Simulation summary

With TASK, we obtain for In2AlPAs2 (space group I-4m2) a computed widest gap near the Fermi level of 1.845 eV and a computed gap between filled and empty levels of 1.845 eV.